Within TASK, a V_O–NH complex near the o-Hf₀.₅Zr₀.₅O₂(100)/a-Al₂O₃ interface (at a depth of 0.0 Å in amorphous Al₂O₃ from interface 1) (remark: one site in one model; a metastable level in HSE06; the passivant doesn't stay bonded at the defect; the same calculation in HSE06 missed its lab check) is found to have an E(+2/+1) − E_v, orthorhombic Hf₀.₅Zr₀.₅O₂ of 1.15 eV. Within TASK, interstitial O near the orthorhombic Hf₀.₅Zr₀.₅O₂(100)/amorphous SiO₂ interface (on the amorphous SiO₂ side of interface 2 at 0.8 Å, 1 O + 1 Si neighbours in the +2 state and 1 Hf + 2 Si in the -2 state) (remark: one site in one model; a metastable level in HSE06; the same calculation in HSE06 missed its lab check) is found to have an E(0/-1) − E_v, orthorhombic Hf₀.₅Zr₀.₅O₂ of 2.58 eV.